Q: What does r²SCAN ΔSCF give for the N-Te pair (Nᵢ–Te_Si) in diamond cubic Si (charge +1, atom: Te with 4 Si at 2.56 to 2.99 Å, part of the defect) (remark: such values missed their lab check, which had only other elements; one k-point can split like atoms by about 0.3 eV)?
A: The Te 3d core-level binding energy shift relative to substitutional Te on the Si site in charge state +2 is -0.93 eV, the Te 3d BE shift due to initial-state effects, relative to the Te-on-Si defect at q = +2 is -1.00 eV and the Te 3d XPS shift due to final-state effects (referenced to tellurium substituting for silicon in the +2 charge state) is 0.07 eV.